Al2Se5 (I4/m), -1% biaxial strain in the (001) plane by r²SCAN+D3(BJ)-ATM (remark: without LO-TO splitting) => highest phonon wavenumber at q = 0 (without LO–TO splitting) 417 1/cm
Co1 Sn2 (I4/mcm, #140), under uniaxial strain of -1.5% in the [110] direction by CHGNet 0.3.0 (machine-learned potential) (remark: without LO-TO splitting) => highest phonon wavenumber at q = 0 (without LO–TO splitting) 125 1/cm